First-principles data

We ran r2SCAN+rVV10 on H2O adsorbed on a full inhibitor layer of 3-hexyne (bound by hexyne → C6H9* + ½ H2; 3.3 per nm²) on bare molybdenum(110) (1.54 nm² cell) (remark: this method missed its lab check on layers' densities and losses) and found that its adsorption energy for molecular (undissociated) adsorption, negative if favorable is -0.52 eV.

We ran HISS + one-dimensional multiphonon theory with HSE06 coupling on rhodium substituting for gallium in indium gallium zinc oxide (P2/m, No. 10) (with its cations ordered, net spin 0 μB at charge +2 and 1 μB at charge +1) (remark: such values missed their lab check badly, and real capture can be far faster) and found that its σp(T = 300 K) for direct multiphonon capture of a hole at a defect of charge +1 is 5.7e-19 cm².

We ran rev-vdW-DF2 on the band of the symmetric N-H stretch of NH2 bonded to Hf (one mode per cell) at the reacting site after the step O-HfCl3* + NH3 → O-HfCl2(NH2)* + HCl (earlier: HfCl4 binds at O-H and loses Cl as HCl) on OH-terminated α-cristobalite SiO₂(101) with 4.9 single Si-OH groups per nm² (1.6 nm² cell) (remark: not checked against measurements; the product may have lower forms) and found that its out-of-plane IR intensity per cell is 1.5 km/mol.

When isobutane adsorbed on hydroxylated α-Al2O3(0001), with 15.3 bridging OH per nm² (coverage 0.73 per nm², intact) is calculated with r2SCAN+rVV10 (remark: not checked against measurements), the binding energy to the surface (negative if bound) is -0.37 eV.

When the gas-phase dissociative ionization e⁻ + Ti(iPr)(OMe)3 → Ti(iPr)(OMe)2⁺ (rearranged) + OCH3 + 2 e⁻ is calculated with r2SCAN-D4//ωB97X-D3(BJ) (remark: not checked against measurements), the thermochemical threshold at 0 K is 10.28 eV.

When Cl at the Σ7 (321) symmetric tilt boundary with a [1̄11] tilt axis in fcc iridium (substituting for Ir, 1.21 solute atoms per nm²) is calculated with r2SCAN + Landauer transport (remark: this method missed its lab check on pure metals' clean boundaries; may not be converged), the ΔγGB (specific resistance change from the clean GB) is 0.003 fΩ m², the AR is 0.758 fΩ m², the mean electron reflectivity is 60.3 % and the Landauer–Büttiker conductance per unit area is 0.7952 ×10¹⁵ S/m².

When gaseous IrClBr3⁺ (singlet, cation of: tribromochloroiridium) is calculated with ωB97X-D3(BJ), the net atomic charge of iridium in the Hirshfeld scheme is 0.39 e, the net atomic charge of chlorine in the Hirshfeld scheme is 0.10 e and the net charge on each Br atom from Hirshfeld population analysis is 0.17 e.

When the etch step *HfCl2 + *O + HF(g) + H2O(g) → *HfCl2-F + *O-H + H2O(g) (HF splitting its H-F bond over HfCl2 and O, with H2O as the proton's relay) on chlorinated m-HfO₂(1̄11) with Cl coverages of 2.3 nm⁻² terminal and 6.9 nm⁻² bridging (at a site where one Hf atom starts bonded to O at 1.98, O at 2.03, O at 2.06, O at 2.17, O at 2.31, Cl at 2.42, Cl at 2.73 Å, 1.31 nm² cell) is calculated with r2SCAN+rVV10 (remark: not checked against measurements; a barrierless path may exist; a higher saddle may lie on the way; includes the strain of a crowded layer), the activation barrier relative to the adsorbed state is 1.11 eV, the transition state energy with respect to the separated reactants is 0.21 eV and the energy barrier of the back reaction from the adsorbed products is 0.04 eV.

When electron-impact dissociative attachment of OsOCl gas forming OsO and Cl⁻ is calculated with r2SCAN-D4//ωB97X-D3(BJ) (remark: not checked against measurements; a ground state's spin is unsure; lacks the spin-orbit correction), the thermochemical threshold at 0 K is 0.92 eV.

We ran G₀W₀@r2SCAN + r2SCAN relaxation energies on gadolinium substituting for silicon in beta-trisilicon tetranitride (P6₃/m, No. 176) (remark: the host's gap may be too narrow; not converged with the cell's size; not checked against measurements; 4f levels left out) and found that its (0/-) level relative to the valence band maximum is 1.27 eV.

We ran r2SCAN molecular dynamics on one impact of a neutral 15 eV He atom on bare W(100) slab (incident along the normal, on a line that passes 1.16 Å from W at the top and 1.63 Å from W at the top, slab at 0 K, depths below the host's highest atom, negative above it) (remark: one trajectory, not a mean) and found that its nearest-neighbor distance of the projectile at t = 58.7 fs is 3.67 Å.

We ran binary-encounter-Bethe (BEB) theory on Hartree-Fock orbitals with an ωB97M-V threshold on gaseous SiCl(NH2)3 (name: triaminochlorosilane) (remark: not checked against measurements) and found that its total electron ionization cross section at 10 eV is 0.0500 Å², its total electron ionization cross section at 12 eV is 0.380 Å², its total electron ionization cross section at 15 eV is 1.76 Å², its total electron ionization cross section at 20 eV is 4.51 Å², its total electron ionization cross section at 30 eV is 8.76 Å² and its total electron ionization cross section at 50 eV is 12.4 Å².

We ran r2SCAN + defect scattering theory on off-center substitutional H at the Si site in platinum monosilicide (Pnma, No. 62) (remark: not checked against measurements; the crystal distorts easily, so it may depend on the cell) and found that its Tr(Δρ0)/(3c) (c → 0) is 14.2 μΩ cm per at.%.

We ran r2SCAN+rVV10 on a surface Si atom (bonded to 4 Ni and Si, and to N of the adsorbate; level with the adsorbate-free surface's top heavy atom) beside intact adsorbed SiH2(NMe2)2 on bare, unpassivated NiSi(010) (space group No. 62, Pnma setting, b shortest) (coverage 0.89 per nm²) (remark: the thin slab distorts; the surface is metastable, as it has a lower form) and found that its shortest Si–Ni bond is 2.30 Å, its longest Si–Ni bond is 2.60 Å, its bond length d(Si-Si) is 2.45 Å and its Si(surface)-N(adsorbate) bond distance is 1.94 Å.

When CaTiO₃ (perovskite, 8 f.u. cell, 1 Y in place of Ti, 1 F in place of O) (lowest arrangement found, stress-free, space group P1) is calculated with r2SCAN+rVV10 (remark: not checked against measurements), the maximum displacement of oxygen atoms from their ideal sites is 0.73 Å and the maximum displacement of fluorine atoms from their ideal sites is 0.72 Å.

When missing O atom near the interface of amorphous HfO₂ with amorphous InGaZnO₄ (0.1 Å into the amorphous InGaZnO4 from interface 2, total charge 0, reaction: the O vacancy + H2 → 2 H on its cations) is calculated with r²SCAN (remark: one path at one site in one model; not checked against measurements), the Ea,rev is 0.41 eV.

We ran r²SCAN on an O atom (bonded to 1 Ga and 2 Zn; 2.68 Å from the defect) at an O vacancy holding one H (charge +1; as H on metal; the missing O was bonded to 1 In, 1 Ga and 1 Zn; nearest metals Ga at 1.8 Å, In at 2.1 Å, Zn at 2.5 Å, Ga at 2.8 Å and Zn at 3.4 Å) in amorphous InGaZnO_x (In/Ga/Zn molar ratio 1/2/1) (remark: such values missed their lab check; a learned potential made the glass) and found that its ¹⁷O quadrupolar coupling constant C_Q is 5.48 MHz and its electric field gradient asymmetry parameter is 0.51.

When a pair made of an interstitial hydrogen atom and vanadium substituting for silicon in 4H-carborundum (4H polytype, charge +2, C3v symmetry, atom: the defect's H, with 1 C and 1 V as neighbours) is calculated with r²SCAN (remark: further local modes may be missing), the largest eigenvalue of the on-site force-constant matrix (all other atoms held fixed) is 34.3 eV/Å², the middle eigenvalue of the on-site force-constant matrix with all other atoms held fixed is 1.16 eV/Å², the on-site IFC (softest axis, other atoms fixed) is 1.12 eV/Å² and the EZP(H) − EZP(D) in the harmonic approximation is 73 meV.

We ran r²SCAN on an O atom (bonded to 1 In and 3 Zn; 2.81 Å from the defect) at interstitial H (charge -1; as H on metal; nearest metals Zn at 1.7 Å, Zn at 1.8 Å, In at 2.7 Å, Zn at 2.7 Å and Zn at 2.9 Å) in non-crystalline In-Zn oxide of metal composition In:Zn = 1:3 (remark: not checked against measurements; a learned potential made the glass; usually not the lowest form at this charge; without the cell's charged background, about 0.2 eV higher per unit of positive charge; with the core hole its sign may differ) and found that its O 1s binding energy shift in the initial-state approximation, relative to the O mean in the pristine film is 0.05 eV and its initial-state ΔBE(O 1s) vs. the same atom without the defect is -0.05 eV.

When the reaction HBr + Ga(OH)₂(NH₂)(H₂O) → NH₃ + GaBr(OH)₂(H₂O) in aqueous solution (undissociated molecules at 1 mol/L in pure water, no explicit solvent) is calculated with ωB97M-V/C-PCM//B3LYP-D4 (remark: checked against only a few measurements), the G(products) − G(reactants) at 25 °C is -31.9 kJ mol⁻¹.

We ran r²SCAN on an H atom (neighbours Zn at 1.63 Å (which has 3 O), Ga at 1.80 Å (4 O); nearest O at 2.51 and 2.52 Å) at interstitial H (charge -1; as H on metal; nearest metals Zn at 1.6 Å, Ga at 1.8 Å, Zn at 2.8 Å, Zn at 2.9 Å and Ga at 2.9 Å) in amorphous In-Ga-Zn oxide (In:Ga:Zn = 1:3:2) (remark: such values missed their lab check, which had only other elements; a learned potential made the glass; usually not the lowest form at this charge) and found that its C_Q (e²qQ/h) of ²H is 0.066 MHz and its electric field gradient asymmetry parameter is 0.32.

We ran r2SCAN ΔSCF on Ge on Zr's site next to interstitial F in monoclinic ZrO2 (P21/c) (charge -3, atom: F with 3 Zr at 2.20 to 2.65 Å and 6 O at 2.32 to 2.75 Å, part of the defect) (remark: such values missed their lab check, which had only other elements) and found that its F 1s XPS chemical shift vs. F on the O site (q = +1) is -2.51 eV, its initial-state F 1s binding-energy shift with respect to the F_O defect with charge +1 is -2.30 eV and its final-state relaxation contribution to the F 1s BE shift (reference: F on the O sublattice at charge +1) is -0.21 eV.

We ran r2SCAN + defect scattering theory on an interstitial phosphorus atom in cobalt disilicide (Fm3̄m, No. 225) (remark: not checked against measurements; a host atom left its site as it relaxed) and found that its specific residual resistivity (dilute limit) is 13.8 μΩ cm per at.%.

We ran B2GP-PLYP-D3(BJ)//ωB97X-D3(BJ) on the polar dissociation of an isolated Co(CO)(NO) molecule to Co(CO)⁺ and NO⁻ by electron impact (remark: not checked against measurements) and found that its thermochemical threshold at 0 K is 8.51 eV.